{"compound": "α-quartz SiO2", "space_group": "P3221", "system": "Zr on Si's site next to Zr on Si's site, charge -1, spin 1/2, about C1 symmetry", "method": "HSE06 hybrid DFT", "remark": "a lower, rearranged state exists", "sum of O atomic spin populations [electrons]": 0.30, "sum of Si atomic spin populations [electrons]": 0.01, "sum of Zr atomic spin populations [electrons]": 0.68}
{"compound": "hydroxylated monoclinic HfO2(001) surface (7.6 bridging OH/nm²)", "system": "O atom (bonded to H and C; donating an H bond to O) of intact adsorbed acetic acid, 0.95 nm⁻² coverage", "method": "r²SCAN ΔSCF on r²SCAN+rVV10 geometries", "remark": "not checked against measurements; at best metastable, as a reacted form is lower", "XPS chemical shift of O 1s vs. O bonded to H and C in the free AcOH molecule [eV]": -1.19, "ΔBE_i(O 1s) vs. gas-phase AcOH, O bonded to H and C [eV]": 0.43, "screening part of the O 1s BE shift vs. the O with H and C neighbors in gaseous AcOH [eV]": -1.62}